{"formula": "HfGeO₄", "sg": "No. 65", "measured": "HfGeO4 (I41/a): bulk modulus 242 GPa", "xc": "r2SCAN meta-GGA", "bulk elastic modulus [GPa]": 238}